single layer of SnS-type PbSnSeTe with Sn and Se in the upper sublayer and Pb and Te in the lower sublayer, uniform polarization reversal at fixed lattice
functional: r2SCAN+rVV10
remark: not checked against measurements
E$_{barrier}$ (polarization switching): 72.31 meV per 4-atom cell